DFT results

* Cl/Si(100)-(2×1) with Cl-Si-Si-Cl dimers, etch step (*Si)2(*SiCl)SiCl + MeOH(g) → (*Si)2(*SiCl)Si(OCH3) + HCl(g) (MeOH replacing Cl), 1.18 nm² surface cell: r²SCAN+rVV10 change in the cell's outward dipole (at the transition state, from the surface before the step) 0.45 e Å, Hirshfeld charge of the reacting Si atom (at the transition state) 0.14 e, Hirshfeld charge of the reacting Cl atom (at the transition state) -0.18 e, Hirshfeld charge of the reacting O atom (at the transition state) -0.09 e, Hirshfeld charge of the reacting H atom (at the transition state) 0.13 e, change in the cell's outward dipole (after the step, with any gaseous product gone, from the surface before the step) 0.20 e Å
* α-cristobalite SiO2(101) surface with 4.9 single silanols/nm², etch step (*O)3Ti(OH) + HCl(g) → (*O)3TiCl + H2O(g) (HCl replacing OH; Ti in place of the reacting Si atom), 1.63 nm² surface cell: r²SCAN+rVV10 change in the cell's outward dipole (after the step, with any gaseous product gone, from the surface before the step) -0.09 e Å